Calculated properties

1. SiO$_{2}$(101) (α-cristobalite, 4.9 single silanols/nm²), band of the antisymmetric Hf-N stretch of N bonded to two C and Hf (mixed with the rock of CH3 bonded to N; symmetric N-C stretch of CH3 bonded to N; one mode per cell) at the reacting site after the step Zn-O-H* + Hf(NMe2)4 → Zn-O-Hf(NMe2)3* + HNMe2 (earlier: ZnMe2 binds at O-H and loses Me as CH4, then H2O replaces the grafted group's Me with OH, releasing CH4), cell area 1.6 nm²: DFT-PBEsol (remark: the product may have lower forms) mean length of the stretching bonds 2.020 Å
2. β-Si$_{3}$N$_{4}$(0001) with 6.0 NH$_{2}$/nm² and 6.0 NH/nm², band of the free N-H stretch of hydrogen-bonded NH2 bonded to Si (the lower in wavenumber of 2 such; one mode per cell) at the reacting site after the step N-HfCl(NH2)2* + NH3 → N-Hf(NH2)3* + HCl (earlier: HfCl4 binds at N-H and loses Cl as HCl, then NH3 replaces the grafted group's Cl with NH2, releasing HCl (twice)), cell area 1.5 nm²: DFT-PBEsol (remark: the product may have lower forms) mean length of the stretching bonds 1.024 Å
3. bare Ir(111), band of the C-C stretch of CH bonded to two C and Ir (mixed with the C-C stretch of C bonded to three C; one mode per cell) at the reacting site after the step Pt(MeCp)Me3 → Pt(MeCp)Me2* + Me*, 1.0 nm² cell: DFT-PBEsol (remark: other bonds also changed, which the equation doesn't show; the product may have lower forms) mean length of the stretching bonds 1.447 Å
4. AlN(10-10) fully covered with Al–OH and N–H groups (one adsorbate per top-layer Al or N), band of the Al-O stretch of OH bonded to Al (2 modes per cell) at the reacting site after the step O-H* + HfCl4 → O-HfCl3* + HCl, cell area 0.9 nm²: rev-vdW-DF2 (remark: the product may have lower forms) mean length of the stretching bonds 1.738 Å
5. amorphous InGaZnO$_{4}$ surface with 6.9 OH groups per nm², band of the W-F stretch of F bonded to W (mixed with the bend of OH bonded to two Zn; the lower in wavenumber of 2 such; 2 modes per cell) at the reacting site after the step O-H* + WF6 → O-WF5* + HF, cell area 1.2 nm²: rev-vdW-DF2 (remark: one small patch, and a learned potential made the glass; the product may have lower forms) mean length of the stretching bonds 1.915 Å
6. otherwise H-terminated Si(110), band of the symmetric Si-Cl stretch of Cl bonded to Si (mixed with the Si-Si stretch of Si bonded to three Cl and Si; the higher in wavenumber of 2 such; one mode per cell) at the reacting site after the step SiCl4(g) → SiCl3* + Cl* (at two bonded surface atoms (bare Si and bare Si)), cell area 1.3 nm²: rev-vdW-DF2 (remark: the product may have lower forms) mean length of the stretching bonds 2.066 Å
7. hydroxylated (001) face of monoclinic-phase HfO$_{2}$ with bridge-bonded OH at an areal density of 7.6 nm⁻², band of the Mo-O stretch of O bonded to Mo (one mode per cell) at the reacting site after the step O-H* + O-MoO2Cl* → (O)2MoO2* + HCl (earlier: MoO2Cl2 binds at O-H and loses Cl as HCl), cell area 1.1 nm²: DFT-PBEsol (remark: the product may have lower forms) mean length of the stretching bonds 1.685 Å
8. Ru(0001) with a (2×2) O adlayer at quarter-monolayer coverage in hcp hollows, band of the antisymmetric C-H stretch of CH3 bonded to C (mixed with the antisymmetric C-H stretch of CH2 bonded to C and Zn; the lower in wavenumber of 2 such; 3 modes per cell) at the reacting site after the step ZnEt2 → ZnEt* + Et*, cell area 1.0 nm²: DFT-PBEsol (remark: the product may have lower forms) mean length of the stretching bonds 1.104 Å
9. hydroxylated hexagonal La2O3(0001), with 10.0 OH per nm², band of the O-H stretch of OH bonded to Hf and La (one mode per cell) at the reacting site after the step O-H* + O-HfCl3* → (O)2HfCl2* + HCl (earlier: HfCl4 binds at O-H and loses Cl as HCl), 1.2 nm² cell: r²SCAN+rVV10 (remark: one of several forms of this termination; the product may have lower forms) mean length of the stretching bonds 0.962 Å, Cartesian force constant between the bond's two atoms (along the bond) 49.8 eV/Å²